DFT results

orthorhombic Ge$_3$MgRh$_4$Sr$_2$ [C222]; r2SCAN; density of states within about 0.4 eV of the Fermi level: 0.408 states/eV per atom
CsAg3F6 [P1], Hg substituting for Ag (site 1 of 3), 1 in 9; SOGGA (remark: doubtful: it includes the strain energy of another functional's geometry); substitution energy: -0.52 eV